Calculations on triclinic MnAlO$_3$ (P-1, triclinic) with DFT (PBE) yield a distance from Mn to its farthest first-shell neighbor of 2.190 Å.